First-principles data

CaMg₂Cu₄ intermetallic, (100) surface slab, ~13 Å thick, indexed on the ordered crystal's axes / MS-B86bl / density of states N(E) averaged over approximately EF ± 0.2 eV 0.422 states/eV per atom